According to ωB97M-V/SMD//B3LYP-D4, the first intermediate in the aqueous cleavage of the Si-N bond of Si(OSiH3)(NH2)2-NHSiH3 (a cluster model of silicon oxynitride) by H2PO4⁻ (3 further explicit waters, etchant at 1 mol/L, associative path; at this point: adduct) has a WBI(Si–N_leaving) of 0.77, an IAO-derived charge of the silicon center of 1.76 e and an IAO atomic charge on the departing N atom of -1.17 e.
At the DFT (LDA) level, cation-anion co-doped HfO2 (La on 3.12% of metal sites, H on 1.56% of anion sites) in the antipolar orthorhombic Pbca phase (stress-free, one quasi-random Hf31LaO63H cell) (remark: not checked against measurements) shows a shortest pseudocubic lattice parameter of 4.967 Å, an intermediate pseudo-cubic cell parameter of 5.019 Å and a longest pseudocubic axis of 5.186 Å.
At the r2SCAN+rVV10 level, the reaction F* + H* → HF(g) (recombinative desorption) at facing atoms of two dimer rows (Si-F and Ge-H) on otherwise H-passivated Si(001)-(2 × 1) surface (2.36 nm² cell) (remark: not checked against measurements; a state with two lone dangling bonds may have a lower, spin-polarized form) shows a reaction energy ΔE with the products at infinite separation of 3.07 eV, a surface reaction energy before desorption of the gaseous product of 2.91 eV and an energy required to desorb the gaseous product of 0.16 eV.
At the TASK on r2SCAN geometries level, GaSb (F-43m) with Ca replacing 3.12% of the Ga atoms (5.5×10²⁰ cm⁻³) (periodic array of neutral dopants, at the undoped r2SCAN+rVV10 lattice, site symmetry 3m, no spin-orbit coupling) (remark: not checked against measurements; another form is close in energy, and other methods may prefer it) shows a Fermi level position below the valence band maximum of the undoped host at the same hole concentration with a jellium background of 0.272 eV.
At the DFT (PBEsol) level, TaN in P-62m, No. 189 (ε-phase structure, in tension along [0001], other stresses relaxed) (remark: past the first instability in r2SCAN) shows a tensile Cauchy stress σ at a strain of 20% of 66.7 GPa, a tensile Cauchy stress σ at a strain of 22.5% of 70.6 GPa, a tensile Cauchy stress σ at a strain of 25% of 74.0 GPa, a tensile Cauchy stress σ at a strain of 27.5% of 76.8 GPa, a tensile Cauchy stress σ at a strain of 30% of 78.2 GPa and a tensile Cauchy stress σ at a strain of 32.5% of 78.5 GPa.
At the DFT (r2SCAN) level, the (Al_Zn + Al_Zn) complex in sphalerite ZnTe (charge 0, Cs symmetry, local vibrational mode: the highest of 5, shared by the defect's Al and Al) shows an E_kin(atom)/E_kin(mode) for the other of the two Al atoms in the defect of 0.58, a fraction of the mode's kinetic energy on one of the two Al atoms of the defect of 0.39 and a tilt of the oscillation direction away from ⟨111⟩ for the other Al atom of the defect complex of 15 °.
According to DD-r2SCAN, the (Hf_Ga + Va_Ga) complex in β-Ga2O3 (on the Ga site with 4 O neighbours at a mean 1.84 Å and the Ga site with 4 O neighbours at a mean 1.84 Å, net spin 1 μB at charge -1 and 0 μB at charge -2, in a metastable form at charge -2) (remark: it has rearranged away from the named sites; one charge is never the lowest (negative U); the host also self-traps holes; such values missed their lab check) has a photon energy of vertical emission on hole capture at charge -2, if radiative of 1.69 eV and a vertical excitation energy from the VBM to the defect level, initial charge state -1 of 4.45 eV.
At the G0W0@ωB97X-D3(BJ)//ωB97X-D3(BJ) level, gaseous TeMeCl (name: chloro(methyl)tellurium) shows an electron binding energy of occupied level 1, numbered downward from the highest with degenerate levels taken together of 8.2 eV.